Compound, Theory, Remark, Result
"Ni–Ta–Al–Si glass (55 at.% Ni, 20 at.% Ta, 10 at.% Al and 15 at.% Si)", DFT-r2SCAN, a learned potential made the glass, harmonic vibrational heat capacity per unit mass at 100 K 0.176 J g⁻¹ K⁻¹; harmonic vibrational heat capacity per unit mass at 150 K 0.236 J g⁻¹ K⁻¹; harmonic vibrational heat capacity per unit mass at 200 K 0.269 J g⁻¹ K⁻¹; harmonic vibrational heat capacity per unit mass at 250 K 0.288 J g⁻¹ K⁻¹; harmonic vibrational heat capacity per unit mass at 300 K 0.300 J g⁻¹ K⁻¹; harmonic vibrational heat capacity per unit mass at 400 K 0.313 J g⁻¹ K⁻¹
amorphous As31Si11Se31S27, r²SCAN+rVV10, a learned potential made the glass, harmonic vibrational heat capacity per unit mass at 500 K 0.403 J g⁻¹ K⁻¹; harmonic vibrational heat capacity per unit mass at 600 K 0.408 J g⁻¹ K⁻¹
TiMgOx glass (Ti:Mg = 88:12), r²SCAN+rVV10, a learned potential made the glass, harmonic vibrational heat capacity per unit mass at 500 K 0.839 J g⁻¹ K⁻¹; harmonic vibrational heat capacity per unit mass at 600 K 0.871 J g⁻¹ K⁻¹
amorphous Fe76Co13Ta11, DFT-r2SCAN, a learned potential made the glass; some cells are partly ordered, harmonic vibrational heat capacity per unit mass at 100 K 0.203 J g⁻¹ K⁻¹; harmonic vibrational heat capacity per unit mass at 150 K 0.269 J g⁻¹ K⁻¹; harmonic vibrational heat capacity per unit mass at 200 K 0.302 J g⁻¹ K⁻¹; harmonic vibrational heat capacity per unit mass at 250 K 0.320 J g⁻¹ K⁻¹; harmonic vibrational heat capacity per unit mass at 300 K 0.330 J g⁻¹ K⁻¹; harmonic vibrational heat capacity per unit mass at 400 K 0.341 J g⁻¹ K⁻¹
Ti0.74Ba0.26Ox glass, r²SCAN+rVV10, a learned potential made the glass, harmonic vibrational heat capacity per unit mass at 500 K 0.614 J g⁻¹ K⁻¹; harmonic vibrational heat capacity per unit mass at 600 K 0.635 J g⁻¹ K⁻¹
"Ge–Te–Se glass (6 at.% Ge, 83 at.% Te and 11 at.% Se)", r²SCAN+rVV10, a learned potential made the glass, harmonic vibrational heat capacity per unit mass at 100 K 0.175 J g⁻¹ K⁻¹; harmonic vibrational heat capacity per unit mass at 150 K 0.192 J g⁻¹ K⁻¹; harmonic vibrational heat capacity per unit mass at 200 K 0.199 J g⁻¹ K⁻¹; harmonic vibrational heat capacity per unit mass at 250 K 0.203 J g⁻¹ K⁻¹; harmonic vibrational heat capacity per unit mass at 300 K 0.205 J g⁻¹ K⁻¹; harmonic vibrational heat capacity per unit mass at 400 K 0.207 J g⁻¹ K⁻¹
"Hf-Zr-Mg-Sr-O-N glass (cation ratio Hf:Zr:Mg:Sr = 46:34:12:8, N/(N+O) = 0.06)", r²SCAN+rVV10, a learned potential made the glass, harmonic vibrational heat capacity per unit mass at 500 K 0.407 J g⁻¹ K⁻¹; harmonic vibrational heat capacity per unit mass at 600 K 0.420 J g⁻¹ K⁻¹
"Si0.579C0.126N0.295:H glass (5 at.% H, mass density 2.424 g cm⁻³)", r²SCAN+rVV10, a learned potential made the glass, harmonic vibrational heat capacity per unit mass at 100 K 0.211 J g⁻¹ K⁻¹; harmonic vibrational heat capacity per unit mass at 150 K 0.378 J g⁻¹ K⁻¹; harmonic vibrational heat capacity per unit mass at 200 K 0.523 J g⁻¹ K⁻¹; harmonic vibrational heat capacity per unit mass at 250 K 0.644 J g⁻¹ K⁻¹; harmonic vibrational heat capacity per unit mass at 300 K 0.741 J g⁻¹ K⁻¹; harmonic vibrational heat capacity per unit mass at 400 K 0.879 J g⁻¹ K⁻¹